Simulation summary

HSE06 at r2SCAN's lattice predicts that fluorine substituting for oxygen neighboring interstitial hydrogen in α-aluminum(III) oxide (charge -2, C1 symmetry, local vibrational mode: the 2nd highest of 3, a bend or wag of H across its bonds to Al and Al) has a harmonic wavenumber (80-site cell, one k-point) of 1360 cm-1.
rev-vdW-DF2 predicts that the band of the bend of OH bonded to Si (the higher in wavenumber of 2 such; 7 modes per cell) on α-quartz SiO2(0001) with 9.7 geminal silanols per nm² (1.4 nm² cell) (remark: such values missed their lab check in r2SCAN+rVV10) has a harmonic wavenumber (intensity-weighted mean) of 1076 cm-1.
rev-vdW-DF2 predicts that the band of the rock of CH3 bonded to Si (mixed with the antisymmetric Si-C stretch of CH3 bonded to Si; the 3rd highest in wavenumber of 3 such; 2 modes per cell) at the reacting site after the step O-H* + SiMe3(NMe2) → O-SiMe3* + HNMe2 on hydroxylated monoclinic ZrO2(-111), with 4.5 bridging OH per nm² (1.3 nm² cell) (remark: such values missed their lab check in r2SCAN+rVV10; the product may have lower forms) has a harmonic wavenumber (intensity-weighted mean) of 667 cm-1.
rev-vdW-DF2 predicts that the band of the wag of NH2 bonded to Ga (mixed with the torsion of NH3 bonded to Ga; the 2nd highest in wavenumber of 3 such; 3 modes per cell) on NH2/NH3-terminated GaN(0001) (3:1 ratio, all surface Ga atoms capped) (1.0 nm² cell) (remark: the slab has an unscreened polarization field) has a harmonic wavenumber (intensity-weighted mean) of 637 cm-1.
r2SCAN+rVV10 predicts that the band of the Si-H stretch of SiH3 bonded to Si (one mode per cell) at the reacting site before the step SiH3* → SiH* + H2(g) (at two bonded surface atoms (Si-SiH3 and Si-H)) on otherwise H-passivated (110) surface of Si (1.3 nm² cell) has a harmonic wavenumber of 2242 cm-1, an anharmonic wavenumber (Morse estimate) of 2165 cm-1 and a harmonic wavenumber with D in place of H of 1616 cm-1.
r2SCAN+rVV10 predicts that the band of the rock of NH2 bonded to Si (the higher in wavenumber of 2 such; 5 modes per cell) at the reacting site after the step N-MoF5* + N2H4 → N-MoF4(NHNH2)* + HF (earlier: MoF6 binds at N-H and loses F as HF; one surface proton had also moved) on β-Si3N4(0001) with 6.0 NH2/nm² and 6.0 NH/nm² (1.5 nm² cell) (remark: such values missed their lab check in r2SCAN+rVV10; the product may have lower forms; less sure, as it couples to atoms that were held) has a harmonic wavenumber (intensity-weighted mean) of 866 cm-1 and a harmonic wavenumber with D in place of H of 667 cm-1.
r2SCAN+rVV10 gives the band of the O-H stretch of OH bonded to Ge (2 modes per cell) at the reacting site after the step O-H* + MoO2Cl2 → O-MoO2Cl* + HCl on Ge(100)-(2×1):H,OH (one of each per dimer, OH at the same end of every dimer in a row) (1.3 nm² cell) (remark: the product may have lower forms) a harmonic wavenumber (intensity-weighted mean) of 3767 cm-1, an anharmonic wavenumber (Morse estimate) of 3578 cm-1 and a harmonic wavenumber with D in place of H of 2742 cm-1.
HSE06 at r2SCAN's lattice predicts that silicon substituting for hafnium neighboring yttrium substituting for hafnium in monoclinic hafnium(IV) oxide in P2_1/c (charge -1, C1 symmetry, local vibrational mode: the 2nd highest of 3, mainly a stretch of O-Si) (remark: its lab check passed, but had no case like this; the structure may be metastable in r2SCAN) has a harmonic wavenumber of 919 cm-1.
PBEsol predicts that the band of the N-H stretch of weakly hydrogen-bonded NH bonded to three Al (6 modes per cell) on (NH2 + H)/AlN(10-10) at full coverage (one NH2 atop each surface Al, one H atop each surface N) (0.9 nm² cell) has a harmonic wavenumber (intensity-weighted mean) of 3146 cm-1.
ωB97X-D3(BJ) gives gaseous CrO3 (name: chromium trioxide) a harmonic wavenumber (mode 1 of 6 in ascending order) of 172 cm-1, a harmonic wavenumber (mode 2 of 6 in ascending order) of 388 cm-1, a harmonic wavenumber (mode 3 of 6 in ascending order) of 390 cm-1, a harmonic wavenumber (mode 4 of 6 in ascending order) of 1058 cm-1, a harmonic wavenumber (mode 5 of 6 in ascending order) of 1133 cm-1 and a harmonic wavenumber (mode 6 of 6 in ascending order) of 1133 cm-1.
r2SCAN+rVV10 predicts that the band of the O-H stretch of OH bonded to three Mg (4 modes per cell) at the reacting site before the step O-H* + SiMe3(NMe2) → O-SiMe3* + HNMe2 on hydroxylated MgO(111), with 13.1 bridging OH per nm² (0.9 nm² cell) (remark: such values missed their lab check in r2SCAN+rVV10) has a harmonic wavenumber (intensity-weighted mean) of 3901 cm-1, an anharmonic wavenumber (Morse estimate) of 3713 cm-1 and a harmonic wavenumber with D in place of H of 2841 cm-1.
r2SCAN+rVV10 predicts that a gain peak (mostly the antisymmetric stretch of H bonded to two Si) in the infrared difference spectrum (after less before, reacting groups only, field normal to the surface, 20 cm-1 line width) of the step Si2H6(g) → Si2H5* + H* (at the two atoms of one dimer (bare Si and bare Si)) on clean Si0.75Ge0.25(001)-2×1 (2.4 nm² cell) (remark: the product may have lower forms) has a harmonic wavenumber of 1777 cm-1.
r2SCAN predicts that interstitial hydrogen neighboring interstitial hydrogen in zircon-type hafnium(IV) silicate (charge 0, C2 symmetry, local vibrational mode: the highest of 2, mainly a stretch of H-H) has a harmonic wavenumber of 4457 cm-1 and a harmonic wavenumber (D in place of H at both of the defect's H) of 3153 cm-1.
ωB97X-D3(BJ) gives gaseous PdCl2⁻ (doublet, anion of: palladium dichloride) a harmonic wavenumber (mode 1 of 4 in ascending order) of 97 cm-1, a harmonic wavenumber (mode 2 of 4 in ascending order) of 98 cm-1, a harmonic wavenumber (mode 3 of 4 in ascending order) of 271 cm-1 and a harmonic wavenumber (mode 4 of 4 in ascending order) of 321 cm-1.
r2SCAN predicts that interstitial hydrogen in ordered Hf0.5Zr0.5O2 in Pc (polar orthorhombic phase, Hf and Zr in alternate (001) planes, charge +1, C1 symmetry, local vibrational mode: the 3rd highest of 3, a bend or wag of H across its bond to O) (remark: may lie within the host's longitudinal optical band) has a harmonic wavenumber of 827 cm-1 and a harmonic wavenumber (¹⁸O in place of ¹⁶O at an O 0.97 Å from the defect's H) of 825 cm-1.
RPBE at r2SCAN's lattice gives carbon substituting for arsenic in CuAu-I ordered In0.5Ga0.5As in P-4m2 (In and Ga in alternate (001) planes (the real alloy is mostly random), charge -1, C2v symmetry, local vibrational mode: the 3rd highest of 3) a harmonic wavenumber (64-site cell, one k-point) of 497 cm-1.
ωB97X-D3(BJ) gives gaseous Y(SH)⁺ (doublet, cation of: (sulfanyl)yttrium) a harmonic wavenumber (mode 1 of 3 in ascending order) of 365 cm-1, a harmonic wavenumber (mode 2 of 3 in ascending order) of 445 cm-1 and a harmonic wavenumber (mode 3 of 3 in ascending order) of 2669 cm-1.
r2SCAN predicts that N on C's site next to N on C's site in 4H-SiC in P63mc (4H polytype, charge 0, Cs symmetry, local vibrational mode: the highest of 2, in a phonon gap) (remark: its lab check passed, but had no case like this) has a harmonic wavenumber of 699 cm-1 and a harmonic wavenumber (¹⁵N in place of ¹⁴N at both of the defect's N) of 684 cm-1.
ωB97X-D3(BJ) predicts that gaseous HfOCl2 (name: dichlorooxohafnium) has a harmonic wavenumber (mode 1 of 6 in ascending order) of 42 cm-1, a harmonic wavenumber (mode 2 of 6 in ascending order) of 99 cm-1, a harmonic wavenumber (mode 3 of 6 in ascending order) of 194 cm-1, a harmonic wavenumber (mode 4 of 6 in ascending order) of 366 cm-1, a harmonic wavenumber (mode 5 of 6 in ascending order) of 390 cm-1 and a harmonic wavenumber (mode 6 of 6 in ascending order) of 968 cm-1.
HSE06 at r2SCAN's lattice predicts that interstitial nitrogen in indium gallium zinc oxide in P2/m (Ga and Zn ordered in rows, charge +3, C1 symmetry, local vibrational mode: the 3rd highest of 3 found about its light atoms) (remark: its lab check passed, but had no case like this; further local modes may be missing) has a harmonic wavenumber of 919 cm-1.
r2SCAN+rVV10 predicts that the band of the O-H stretch of OH bonded to two In (one mode per cell) at the reacting site before the step O-H* + SiMe3(NMe2) → O-SiMe3* + HNMe2 on hydroxylated (111) facet of bixbyite-structured In2O3 with 3.4 bridged OH groups/nm² (1.8 nm² cell) (remark: such values missed their lab check in r2SCAN+rVV10) has a harmonic wavenumber of 3801 cm-1, an anharmonic wavenumber (Morse estimate) of 3614 cm-1 and a harmonic wavenumber with D in place of H of 2768 cm-1.
ωB97X-D3(BJ) gives gaseous SnHF2⁻ (singlet, anion of: difluorohydridotin) a harmonic wavenumber (mode 1 of 6 in ascending order) of 172 cm-1, a harmonic wavenumber (mode 2 of 6 in ascending order) of 471 cm-1, a harmonic wavenumber (mode 3 of 6 in ascending order) of 492 cm-1, a harmonic wavenumber (mode 4 of 6 in ascending order) of 568 cm-1, a harmonic wavenumber (mode 5 of 6 in ascending order) of 605 cm-1 and a harmonic wavenumber (mode 6 of 6 in ascending order) of 1550 cm-1.
ωB97X-D3(BJ) gives gaseous GeBr2I⁺ (singlet, cation of: dibromoiodogermyl radical) a harmonic wavenumber (mode 1 of 6 in ascending order) of 80 cm-1, a harmonic wavenumber (mode 2 of 6 in ascending order) of 93 cm-1, a harmonic wavenumber (mode 3 of 6 in ascending order) of 115 cm-1, a harmonic wavenumber (mode 4 of 6 in ascending order) of 237 cm-1, a harmonic wavenumber (mode 5 of 6 in ascending order) of 391 cm-1 and a harmonic wavenumber (mode 6 of 6 in ascending order) of 412 cm-1.
ωB97X-D3(BJ) gives gaseous AlHI2⁺ (doublet, cation of: hydridodiiodoaluminium) a harmonic wavenumber (mode 1 of 6 in ascending order) of 110 cm-1, a harmonic wavenumber (mode 2 of 6 in ascending order) of 304 cm-1, a harmonic wavenumber (mode 3 of 6 in ascending order) of 389 cm-1, a harmonic wavenumber (mode 4 of 6 in ascending order) of 404 cm-1, a harmonic wavenumber (mode 5 of 6 in ascending order) of 470 cm-1 and a harmonic wavenumber (mode 6 of 6 in ascending order) of 2100 cm-1.